Within PBE0-D3(BJ)//ωB97X-D3(BJ), the gas-phase ion-pair formation e⁻ + ReO2F → ReO2⁺ + F⁻ + e⁻ (remark: not checked against measurements; a ground state's spin is unsure) is found to have a thermochemical threshold at 0 K of 11.92 eV.
Within PBE0-D3(BJ)//ωB97X-D3(BJ), the reaction NbOBr(g) + e⁻ → NbO⁺(g) + Br(g) + 2e⁻ (remark: not checked against measurements) is found to have a thermochemical threshold at 0 K of 11.08 eV.
the gas-phase ion-pair formation e⁻ + SnCl(NH2)2 → SnCl(NH2)⁺ + NH2⁻ + e⁻ was studied in ωB97M-V//ωB97X-D3(BJ) (remark: not checked against measurements), where its thermochemical threshold at 0 K equals 9.54 eV.
Within r2SCAN-D4//ωB97X-D3(BJ), the reaction MoOCl3(g) + e⁻ → MoOCl2⁺(g) + Cl(g) + 2e⁻ (remark: not checked against measurements) is found to have a thermochemical threshold at 0 K of 12.54 eV.
Within B2GP-PLYP-D3(BJ)//ωB97X-D3(BJ), Ir(OH)⁻ formation by electron attachment to gas-phase IrCl(OH) with loss of a neutral chlorine atom (remark: not checked against measurements; a ground state's spin is unsure) is found to have a thermochemical threshold at 0 K of 2.71 eV.
Within r2SCAN-D4//ωB97X-D3(BJ), the gas-phase dissociative electron attachment e⁻ + SiHMe2Cl → SiMe2Cl⁻ + H (remark: not checked against measurements) is found to have a thermochemical threshold at 0 K of 2.46 eV.
Within B2GP-PLYP-D3(BJ)//ωB97X-D3(BJ), the gas-phase ion-pair formation e⁻ + SiCl3(StBu) → SiCl2(StBu)⁺ + Cl⁻ + e⁻ (remark: not checked against measurements) is found to have a thermochemical threshold at 0 K of 7.82 eV.
the gas-phase dissociative ionization e⁻ + ZrCpMe2 → ZrMe2 + Cp⁺ + 2 e⁻ was studied in PBE0-D3(BJ)//ωB97X-D3(BJ) (remark: not checked against measurements; a ground state's spin is unsure), where its thermochemical threshold at 0 K equals 12.69 eV.
Within r2SCAN-D4//ωB97X-D3(BJ), the reaction IrF3(OH)(g) + e⁻ → IrF2(OH)⁺(g) + F(g) + 2e⁻ (remark: not checked against measurements) is found to have a thermochemical threshold at 0 K of 13.70 eV.
the gas-phase ion-pair formation e⁻ + Mo(EtCp)(CO)2 → Mo(EtCp)(CO)⁻ + CO⁺ + e⁻ was studied in PBE0-D3(BJ)//ωB97X-D3(BJ) (remark: not checked against measurements; a ground state's spin is unsure), where its thermochemical threshold at 0 K equals 15.43 eV.
the gas-phase ion-pair formation e⁻ + GaMe(nPr) → GaMe⁺ + nPr⁻ + e⁻ was studied in B2GP-PLYP-D3(BJ)//ωB97X-D3(BJ) (remark: not checked against measurements), where its thermochemical threshold at 0 K equals 9.12 eV.
the gas-phase dissociative ionization e⁻ + SiMe2(nPr) → SiMe(nPr) + CH3⁺ + 2 e⁻ was studied in PBE0-D3(BJ)//ωB97X-D3(BJ) (remark: not checked against measurements), where its thermochemical threshold at 0 K equals 12.80 eV.
the F⁻ + MoHF⁺ ion-pair channel of gas-phase MoHF2 under electron impact was studied in CCSD(T)//ωB97X-D3(BJ) (remark: not checked against measurements), where its thermochemical threshold at 0 K equals 10.61 eV.
Within PBE0-D3(BJ)//ωB97X-D3(BJ), the gas-phase DI process e⁻ + Ni(C2H4)(CO)2 → 2e⁻ + Ni(CO)2⁺ + C2H4 (remark: not checked against measurements; the double hybrid and the other functionals disagree) is found to have a thermochemical threshold at 0 K of 8.96 eV.
Within B2GP-PLYP-D3(BJ)//ωB97X-D3(BJ), the gas-phase dissociative ionization e⁻ + IrF(CO) → IrF⁺ + CO + 2 e⁻ (remark: not checked against measurements) is found to have a thermochemical threshold at 0 K of 12.39 eV.
the gas-phase ion-pair formation e⁻ + TaCl2(NMe2) → TaCl2⁻ + NMe2⁺ + e⁻ was studied in B2GP-PLYP-D3(BJ)//ωB97X-D3(BJ) (remark: not checked against measurements; a ground state's spin is unsure; the ion is taken intact, though it has a lower isomer), where its thermochemical threshold at 0 K equals 11.42 eV.
the dissociation of an isolated InH2(NH3) molecule into InH(NH3) and H⁻ upon capture of a free electron was studied in r2SCAN-D4//ωB97X-D3(BJ) (remark: not checked against measurements), where its thermochemical threshold at 0 K equals 1.09 eV.
the gas-phase dissociative ionization e⁻ + Sn(iPr) → Sn + iPr⁺ + 2 e⁻ was studied in ωB97M-V//ωB97X-D3(BJ) (remark: not checked against measurements; an atom's spin-orbit lowering may be too small), where its thermochemical threshold at 0 K equals 9.08 eV.
the gas-phase dissociative ionization e⁻ + Sn(acac)2 → Sn(acac)⁺ + acac + 2 e⁻ (acac: acetylacetonato) was studied in B2GP-PLYP-D3(BJ)//ωB97X-D3(BJ) (remark: not checked against measurements), where its thermochemical threshold at 0 K equals 9.30 eV.
the gas-phase dissociative ionization e⁻ + SiH2(SiMe3) → SiH2 + SiMe3⁺ + 2 e⁻ was studied in ωB97M-V//ωB97X-D3(BJ) (remark: not checked against measurements), where its thermochemical threshold at 0 K equals 8.50 eV.
the electron-induced ion-pair dissociation of gaseous Ir(CO)3(NO) into CO⁺ and Ir(CO)2(NO)⁻ was studied in B2GP-PLYP-D3(BJ)//ωB97X-D3(BJ) (remark: not checked against measurements; spin-contaminated), where its thermochemical threshold at 0 K equals 13.80 eV.
the gas-phase dissociative ionization e⁻ + Ag(OH) → Ag + OH⁺ + 2 e⁻ was studied in PBE0-D3(BJ)//ωB97X-D3(BJ) (remark: not checked against measurements), where its thermochemical threshold at 0 K equals 15.14 eV.
Within PBE0-D3(BJ)//ωB97X-D3(BJ), the H⁻ + IrF3⁺ ion-pair channel of gas-phase IrHF3 under electron impact (remark: not checked against measurements; includes a large, rough spin-orbit shift; a ground state's spin is unsure) is found to have a thermochemical threshold at 0 K of 12.60 eV.
F⁺ fragment ion production via e⁻ + BH2F → BH2 + F⁺ + 2e⁻ in the gas phase was studied in PBE0-D3(BJ)//ωB97X-D3(BJ) (remark: not checked against measurements), where its thermochemical threshold at 0 K equals 24.54 eV.
Within B2GP-PLYP-D3(BJ)//ωB97X-D3(BJ), the gas-phase dissociative ionization e⁻ + IrCp(CO)(PMe3) → Ir(CO)(PMe3)⁺ + Cp + 2 e⁻ (remark: not checked against measurements) is found to have a thermochemical threshold at 0 K of 10.94 eV.
Within B2GP-PLYP-D3(BJ)//ωB97X-D3(BJ), the dissociation of an isolated AsCl2 molecule into AsCl and Cl⁻ upon capture of a free electron (remark: not checked against measurements) is found to have a thermochemical threshold at 0 K of -0.41 eV.
the gas-phase dissociative electron attachment e⁻ + GaMe2(tBu) → GaMe2 + tBu⁻ was studied in PBE0-D3(BJ)//ωB97X-D3(BJ) (remark: not checked against measurements), where its thermochemical threshold at 0 K equals 2.79 eV.
the dissociation of an isolated PHBr2 molecule into PHBr and Br⁻ upon capture of a free electron was studied in PBE0-D3(BJ)//ωB97X-D3(BJ) (remark: not checked against measurements), where its thermochemical threshold at 0 K equals -0.58 eV.
the gas-phase dissociative electron attachment e⁻ + Rh(hfac)(CO)2 → Rh(CO)2 + hfac⁻ (hfac: hexafluoroacetylacetonato) was studied in PBE0-D3(BJ)//ωB97X-D3(BJ) (remark: not checked against measurements), where its thermochemical threshold at 0 K equals 0.35 eV.
the I⁻ + FeI2⁺ ion-pair channel of gas-phase FeI3 under electron impact was studied in B2GP-PLYP-D3(BJ)//ωB97X-D3(BJ) (remark: not checked against measurements; a ground state's spin is unsure), where its thermochemical threshold at 0 K equals 7.46 eV.
Within ωB97M-V//ωB97X-D3(BJ), the gas-phase dissociative electron attachment e⁻ + InBr3(thf) → InBr2(thf)⁻ + Br (thf: tetrahydrofuran) (remark: not checked against measurements) is found to have a thermochemical threshold at 0 K of 0.53 eV.
Within ωB97M-V//ωB97X-D3(BJ), the dissociation of an isolated SnHCl3 molecule into SnCl3 and H⁻ upon capture of a free electron (remark: not checked against measurements) is found to have a thermochemical threshold at 0 K of 2.18 eV.